{"compound": "monoclinic HfO2", "space_group": "P21/c", "system": "N on O's site, on the O site with 3 Hf neighbours at a mean 2.08 Å, net spin 1 μB at charge +4 and 0 μB at charge +3, in a metastable form at charge +3", "method": "HISS", "remark": "it has rearranged away from the named sites; one charge is never the lowest (negative U)", "mass-weighted atomic displacement between the relaxed +4 and +3 charge states [amu^½ Å]": 3.49, "largest atomic displacement between the +4 and +3 charge states [angstrom]": 0.32}
{"compound": "beta-Si3N4", "system": "S-for-N substitution (S(N)), at the N site with 3 Si neighbors (average distance 1.73 Å), spin moment 0 μB in the +1 charge state and 1 μB in the 0 charge state", "method": "r2SCAN meta-GGA", "remark": "one charge is never the lowest (negative U)", "mass-weighted atomic displacement between the relaxed +1 and 0 charge states [amu^½ Å]": 4.88, "largest atomic displacement between the +1 and 0 charge states [angstrom]": 0.84}